Calculated properties

## WSeTe/WSe2 bilayer
r2SCAN+rVV10 with HSE06 band edges results
remark: this method failed a lab check: barrier for holes
valence band offset ΔE_v (positive if lower in WSeTe): -0.539 eV

## WTeSe/MoSeS bilayer
r2SCAN+rVV10 with HSE06 band edges results
remark: this method failed a lab check: barrier for holes
valence band offset ΔE_v (positive if lower in WTeSe): -0.862 eV

## Mo0.5W0.5Te2/MoSe2 bilayer
r2SCAN+rVV10 with HSE06 band edges results
remark: this method failed a lab check: barrier for holes
valence band offset ΔE_v (positive if lower in Mo0.5W0.5Te2): -0.631 eV

## WSTe/HfSeS bilayer
r2SCAN+rVV10 with HSE06 band edges results
remark: unreliable, as it has next to no gap; this method failed a lab check: barrier for holes
valence band offset ΔE_v (positive if lower in WSTe): -1.275 eV

## SnS/HfSeS bilayer
r2SCAN+rVV10 with HSE06 band edges results
remark: this method failed a lab check: barrier for holes
valence band offset ΔE_v (positive if lower in SnS): -0.825 eV

## GaTe/BiOBr bilayer
r2SCAN+rVV10 with HSE06 band edges results
remark: this method failed a lab check: barrier for holes
valence band offset ΔE_v (positive if lower in GaTe): -2.289 eV

## phosphorene on Mo0.75W0.25S2
r2SCAN+rVV10 with HSE06 band edges results
remark: this method failed a lab check: barrier for holes
valence band offset ΔE_v (positive if lower in phosphorene): -0.740 eV

## WSi2N4 on WSeS
r2SCAN+rVV10 with HSE06 band edges results
remark: this method failed a lab check: barrier for holes
valence band offset ΔE_v (positive if lower in WSi2N4): -0.215 eV